Formula	Space group	Case	Theory	Remark	Result
Rh	Fm-3m, cubic	interstitial O-O pair, 108-site supercell, O–O distance 3.21 Å, no shared host neighbors, each O coordinated by 4 Rh	r²SCAN	not checked against measurements; the interaction reaches far, so further shells and periodic images may matter	binding energy (positive if they attract) 0.305 eV
zinc-blende GaAs	F-43m	interstitial B, charge +1, no free-carrier scattering, 1e20 defects/cm³	PBEsol (partly with r2SCAN force constants) + T-matrix and Boltzmann transport	the same calculation in r2SCAN missed its lab check on dopants that give free carriers; the defect's scattering is probably a little low; from a small supercell, whose images affect the defect strongly	lattice thermal conductivity at 300 K (free paths limited by boundaries to 20 nm) 4.43 W/(m K); lattice thermal conductivity at 300 K (free paths limited by boundaries to 100 nm) 7.66 W/(m K); lattice thermal conductivity at 300 K (free paths limited by boundaries to 1000 nm) 12.5 W/(m K)
CuAl2	I4/mcm	free-standing 0.8 nm thick (100) film, 8 atomic layers, both faces Al-terminated and cut 1.09 Å above the next Al layer, 300 K, current along [001]	r²SCAN	not checked against measurements	ballistic conductance per width 8.18 G₀/nm; ballistic conductance per cross-sectional area 0.793 ×10¹⁵ S/m²; ratio to the bulk's ballistic conductance per area 0.711; ratio to the bulk's conductivity (at the same constant relaxation time) 0.761
bare TiN(100) slab	-	reaction Mo(MeCp)(CO)2(NO) → O* + C8H7MoNO2* (Mo(MeCp)(CO)2(NO) = dicarbonyl(methylcyclopentadienyl)(nitrosyl)molybdenum) at a full inhibitor layer of bis(dimethylamino)dimethylsilane (bound by SiMe2(NMe2)2 → SiC4H12N* + C2H6N*; 1.1 per nm²), 1.78 nm² supercell	optB88-vdW//r2SCAN+rVV10	not checked against measurements; its electronic state is in doubt; the top may be a constrained point on the way into the layer	transition-state energy (relative to the separated reactants) -0.27 eV; shift of the transition-state energy by the inhibitor (inhibited less uninhibited surface, each at its best site) 1.84 eV